Task: estimate the DFT (PBEsol) result for randomly placed Mg atoms on Al sites in copper dialuminide (I4/mcm, no. 140) (concentration 18% on the aluminum sublattice, 11.9 per 100 sites overall).
Answer: typical Mg–Mg nearest-neighbor distance 3.07 Å, typical nearest-neighbor distance from Mg to Cu 2.63 Å, typical nearest-neighbor distance from Mg to Al 2.87 Å, typical Cu–Cu nearest-neighbor distance 2.40 Å, typical nearest-neighbor distance from Cu to Al 2.52 Å and typical Al–Al nearest-neighbor distance 2.73 Å